monoclinic Hf₂TiTaO₈ in P2 by GGA-PBEsol (remark: doubtful) -> density of states within about 0.4 eV of the Fermi level 0.312 states/eV per atom, spin polarisation near the Fermi level 72.28 %
δ-MoN in P6₃mc by revPBE -> density of states within about 0.4 eV of the Fermi level 0.397 states/eV per atom
Hf2ZrC3 in C2/m by r²SCAN -> density of states within about 0.4 eV of the Fermi level 0.125 states/eV per atom, energy relative to the P2/m order -1.382 meV/atom
Zr3Mn3Bi2 in R32, spins alternating (0001) planes by GGA-PBE -> density of states within about 0.4 eV of the Fermi level 1.014 states/eV per atom, largest spin moment on one atom 2.850 μB, energy relative to the ferromagnetic start 10.11 meV per Mn atom
trigonal CoMn in P3̄m1 by GGA-PBEsol (remark: doubtful) -> density of states within about 0.4 eV of the Fermi level 1.339 states/eV per atom, largest spin moment on one atom 1.111 μB, spin polarisation near the Fermi level 2.99 %
tetragonal Pt₆FeNi₇ in P4/mmm by r²SCAN -> density of states within about 0.4 eV of the Fermi level 0.959 states/eV per atom, spin polarisation near the Fermi level -54.01 %, largest spin moment on one atom 3.177 μB
orthorhombic ordered Ni₂Ge₀.₅Si₀.₅ in Pmc2₁, -2.4% biaxial strain in the (100) plane by GGA-PBEsol -> density of states within about 0.4 eV of the Fermi level 0.439 states/eV per atom, energy relative to the unstrained cell 12.39 meV/atom, mean in-plane stress, positive in tension -7.822 GPa
orthorhombic TiMo₂NbO₈ in Pmmm by GGA-PBE -> density of states within about 0.4 eV of the Fermi level 0.536 states/eV per atom, spin polarisation near the Fermi level 5.62 %, largest spin moment on one atom 0.263 μB
monoclinic TiMo₂VTe₈ in Pm by r²SCAN+rVV10 -> density of states within about 0.4 eV of the Fermi level 0.468 states/eV per atom
hexagonal Ti₅Ga₄ in P6₃/mcm, +1% uniaxial strain along [0001] by LDA (VWN) -> density of states within about 0.4 eV of the Fermi level 1.105 states/eV per atom
tetragonal InMn₂AlSn₂ in P4mm, spins ferromagnetic by LDA -> density of states within about 0.4 eV of the Fermi level 0.580 states/eV per atom, spin polarisation near the Fermi level -16.69 %, largest spin moment on one atom 2.910 μB
trigonal Pb₃C₂Ge in P3m1 by GGA-PBEsol -> density of states within about 0.4 eV of the Fermi level 0.253 states/eV per atom
rhombohedral IrCo in R3̄m by GGA-PBEsol -> density of states within about 0.4 eV of the Fermi level 1.224 states/eV per atom, largest spin moment on one atom 1.618 μB
orthorhombic MoRuN₂ in Cmc2₁ by GGA-PBE -> density of states within about 0.4 eV of the Fermi level 0.612 states/eV per atom
hexagonal Ta₂Al₃C₄ in P6₃/mmc, +2% biaxial strain in the (11-20) plane by GGA-PBEsol -> density of states within about 0.4 eV of the Fermi level 0.148 states/eV per atom, energy relative to the unstrained cell 11.28 meV/atom, mean in-plane stress, positive in tension 8.086 GPa
monoclinic CoNiSi₄ in C2/m, +3% uniaxial strain along [001], other dimensions held by revPBE -> density of states within about 0.4 eV of the Fermi level 0.211 states/eV per atom
W3CrO12 in Pmmm by GGA-PBE -> density of states within about 0.4 eV of the Fermi level 0.332 states/eV per atom
monoclinic Al₂B₄N₅P in Cm by r²SCAN -> density of states within about 0.4 eV of the Fermi level 0.080 states/eV per atom
Ge4WPbO8 in P2/m by LAK -> density of states within about 0.4 eV of the Fermi level 0.145 states/eV per atom
HfV2H4 in I41/a, -1.5% biaxial strain in the (001) plane, other dimensions held by GGA-PBE -> density of states within about 0.4 eV of the Fermi level 0.476 states/eV per atom, energy relative to the unstrained cell 4.805 meV/atom, mean in-plane stress, positive in tension -6.080 GPa
Fe4SbP in P4mm by GGA-PBE -> density of states within about 0.4 eV of the Fermi level 0.947 states/eV per atom, largest spin moment on one atom 2.474 μB
tetragonal PdMnSb in I4̄m2 by LAK (remark: not the ground state) -> density of states within about 0.4 eV of the Fermi level 0.387 states/eV per atom, largest spin moment on one atom 4.309 μB; vs experiment: PdMnSb (half-Heusler, F-43m): ordered moment = 3.95 μB (for Mn, spin moment only, XMCD sum rules)
trigonal ZrNb₄VN₆ in P3m1, at 4 GPa by GGA-PBEsol -> density of states within about 0.4 eV of the Fermi level 0.521 states/eV per atom
monoclinic PbGe₅ in C2/m by GGA-PBE -> density of states within about 0.4 eV of the Fermi level 0.217 states/eV per atom